Computed values

| compound | space group | case | functional | remark | highest-frequency Γ mode without LO–TO splitting [cm-1] |
|---|---|---|---|---|---|
| AuGaO2 | P63/mmc | with the lattice vectors of AgGaO2 | GGA-PBEsol | without LO-TO splitting | 691 |
| Ni7Cu2 | P-62m | - | EAM (force field) | without LO-TO splitting | 288 |
| CaLaBiZrO6 | R3 | - | SevenNet-0 (machine-learned potential) | without LO-TO splitting | 620 |
| WMo3VC5 | Amm2 | - | PET-OMat-S (machine-learned potential) | without LO-TO splitting | 657 |